α-cristobalite SiO2(101) with 4.9 single silanols per nm², band of the bend of CH bonded to two C and Hf (the 5th highest in wavenumber of 6 such; 2 modes per cell) at the reacting site before the step O-Hf(C5H5)(NMe2)(OH)* + H2O → O-Hf(C5H5)(OH)2* + HNMe2 (earlier: HfCp(NMe2)3 binds at O-H and loses NMe2 as HNMe2, then H2O replaces the grafted group's NMe2 with OH, releasing HNMe2), 1.6 nm² cell / DFT (PBEsol) (remark: not checked against measurements; rough, from few k-points) / sum of the two in-plane components of the infrared intensity per cell 1.7 km/mol